DFT results

compound  symmetry  method  result
tetragonal Ca1 La1 S2  P4/mmm  DFT (r2SCAN)  density 4.120 g/cm³; mean distance to the nearest neighbour 2.901 Å; lattice constant a 4.102 Å; lattice constant c 5.822 Å; mean distance from the La site to its 6 nearest neighbours 2.904 Å
Zn5Se4Te  R3m  DFT (r2SCAN)  density 5.360 g/cm³; mean distance to the nearest neighbour 2.467 Å; lattice constant a 4.073 Å; lattice constant c 49.84 Å; mean distance from the Zn site to its 4 nearest neighbours 2.495 Å